DFT results

According to rev-vdW-DF2, MoVTe4 (P-3m1, no. 164) (ε_biax = +2% in the (0001) plane) has a V/N of 26 Å3/atom.
According to r2SCAN meta-GGA, Lu2Mo2C3 (C2/m, no. 12) (ε_biax = -1.5% in the (001) plane) has a maximum distance from Lu to its first-shell neighbors of 2.487 angstrom and a lattice strain perpendicular to the (001) planes of 1.098 %.
According to DFT-LDA, VMoP2 (P63/mmc, no. 194) has an enthalpy of formation of -0.9 eV per atom.
According to r2SCAN meta-GGA, Hf4GaC3 (P63/mmc) has a DOS within ~0.4 eV of E_F of 0.193 states/eV per atom.
At the DFT (PBEsol) level, Y6Ga3O2 (I4/mmm) (remark: without LO-TO splitting) shows a highest phonon wavenumber at q = 0 (without LO–TO splitting) of 357 cm^-1.
According to optB88-vdW, GePb6C6Sn (R3m) has a V/N of 22 Å3/atom.
At the PET-OMAD-S (machine-learned potential) level, Zr4Pt4SnGeSi2 (Pm, no. 6) (uniaxial [001] strain of -2.4%) shows a V/N of 19 Å3/atom.
According to optB88-vdW, NiAs-type NbS has a DOS within ~0.2 eV of E_F of 0.707 states/eV per atom and a Fermi-surface average of v_F of 4.981 10⁵ m/s.
At the HSE06 hybrid DFT level, La3Ni2 (I4/mmm) (remark: without LO-TO splitting) shows a highest phonon wavenumber at q = 0 (without LO–TO splitting) of 118 cm^-1.
According to r2SCAN meta-GGA, Zn2SiSe4 (I-42d, no. 122) has an enthalpy of formation of -0.6 eV per atom.
According to WC, Co7Sn (Fm-3m) has a magnetic moment of 1.3 μ_B/atom.
At the r2SCAN meta-GGA level, CoPd4In (Cmmm, no. 65) shows a magnetic moment of 0.4 μ_B/atom.
At the AK13 level, Pb5S2SeTe2 (I4mm) (+2% biaxial strain in the (110) plane) shows a hole conductivity effective mass (directional harmonic mean) of 0.331 m₀.
At the r²SCAN+SOC level, Sc6CSb (R-3, no. 148) (remark: doubtful: it includes the strain energy of another functional's geometry) shows an enthalpy of formation of -0.5 eV per atom.
At the SevenNet-0+D3(BJ) (machine-learned potential) level, Hf2ZrS4Se2 (P-3m1, no. 164) (remark: without LO-TO splitting) shows a highest phonon wavenumber at q = 0 (without LO–TO splitting) of 333 cm^-1.
According to r2SCAN meta-GGA, CrPt5P (P4/mmm, no. 123) has a DOS within ~0.2 eV of E_F of 0.679 states/eV per atom, a spin polarisation of the electronic states near the Fermi level of 74.59 % and a maximum spin magnetic moment on a single atom of 3.123 μ_B.